WC (tungsten carbide) in P-6m2, #187, Sb diffusing by the vacancy mechanism, at a W lattice site with a paired W vacancy, rich limits bounded by the pure elements or by spontaneously forming vacancies, no competing compounds included
functional: RPBE on r2SCAN geometries
remark: the same calculation in r2SCAN missed its lab check; diffusion in real samples may be far faster
activation energy for diffusion including vacancy formation in the tungsten-rich limit: 9.37 eV
activation energy for diffusion including vacancy formation in the carbon-rich limit: 8.97 eV